DFT results

initially clean monoclinic HfO₂(1̄11) with 6.9 HBr per nm² adsorbed, 1.31 nm² cell
functional: r²SCAN+rVV10
remark: a rebuilt layer, which a real surface needn't reach
mean Bader charge before the modification (surface O bonded to 2 H of the added atoms): -1.25 e
mean Bader charge after the modification (surface O bonded to 2 H of the added atoms): -1.26 e